Simulation summary

| formula | space group | case | theory | ⁶⁹Ga quadrupole coupling constant [MHz] | Voronoi spin population of the atom [electrons] |
|---|---|---|---|---|---|
| wurtzite GaN | P63mc | Mn on Ga's site next to a vacancy of N, charge 0, spin 5/2, about Cs symmetry, nucleus: Ga with 4 N at 1.92 to 1.96 Å, 3.29 Å from the atom with the most spin, mean of 2 alike | PBEsol on HSE06 geometries | -6.72 | 0.010 |
| β-Ga2O3 | C2/m | Ca on the Ga site adjacent to N on the O site (Ca_{Ga}–N_{O}), charge +3, spin 1/2, on the O site with 3 Ga at a mean 1.91 Å and the Ga site with 6 O at a mean 2.00 Å, about C1 symmetry, nucleus: Ga with 4 O at 1.78 to 2.02 Å, 2.76 Å from the atom with the most spin | PBEsol on HSE06 geometries | 57.0 | 0.012 |